Computed values

- gaseous SbI2⁻, triplet, anion of: antimony diiodide: ωB97X-D3(BJ) (remark: a ground state's spin is unsure) Sb-I distance (center to ligand) 2.929 Å, I-Sb-I angle 180 degrees